DFT results

Calculations on Cr_Cu in orthorhombic La2CuO4 (1/4 substitution) with DFT (PBEsol) yield an energy of substitution of -2.5 eV.

With HSE06 hybrid DFT, we obtain for Sn_Hf (4-fold site) in Hf3Ge2 (#127) (1/18 substitution) a density of states N(E) averaged over approximately EF ± 0.4 eV of 0.394 states/eV per atom.

With HISS, we obtain for a two-dimensional (2D) nanosheet of β-TeI (#12) (2-layer) a calculated lowest direct bandgap of 1.880 eV. In experiments on bulk TeI (α, P-1), the optical gap is 1.32 eV (single crystal, 300 K, allowed transition, optical absorption).

Calculations on neutral V_Mo in Hf2Mo3Si (#194) (periodic cell with 36 atoms) with r2SCAN+D3(BJ) yield a density of states N(E) averaged over approximately EF ± 0.4 eV of 0.704 states/eV per atom.